DFT results

| Compound | System | Method | Remark | Shortest Ru–Al bond length [Å] | Maximum Ru–Al bond length [Å] | Minimum Ru–Ru bond length [Å] | d_max(Ru–Ru) [Å] | Interatomic distance of the Ru-Ti bond (substrate to adsorbate) [Å] | Interatomic distance of the Ru-I bond (substrate to adsorbate) [Å] |
|---|---|---|---|---|---|---|---|---|---|
| bare RuAl(110) | surface Ru atom (bonded to 6 Al and 4 Ru, and to Ti and I of the adsorbate; 0.2 Å above the adsorbate-free surface's top heavy atom) beside intact adsorbed TiI4, coverage 1.00 per nm² | r2SCAN+rVV10 | partly dissociated, with a bond stretched by over 18%; at best metastable, as a reacted form is lower | 2.50 | 2.73 | 2.87 | 3.18 | 2.38 | 2.88 |